{"formula": "O-substituted ZrN(100) (7.2 N per nm² replaced, starting from the bare surface)", "case": "lateral cell area of 0.84 nm²", "xc": "r2SCAN+rVV10", "remark": "from a provisional projection", "average ICOHP of the O-Zr bonds for added O coordinated to 5 Zr [eV]": -2.68, "⟨ICOBI⟩(O–Zr), added O, CN_Zr = 5": 0.35}